First-principles data

GeO (germanium monoxide) (space group Imm2, orthorhombic), at 4 GPa / r2SCAN+rVV10 / volume per atom: 16.2 Å³/atom
Zr3As (space group Pm-3n, cubic) / r2SCAN+SOC / volume per atom: 20.3 Å³/atom
Cu2As (space group Fm-3m, cubic) / AM05 / mean density of states in a window of roughly ±0.2 eV centred on EF: 0.379 states/eV per atom / average Fermi velocity: 8.229 10⁵ m/s
Zn4Cu (space group I4/mmm, tetragonal) / AM05 / mean density of states in a window of roughly ±0.2 eV centred on EF: 0.267 states/eV per atom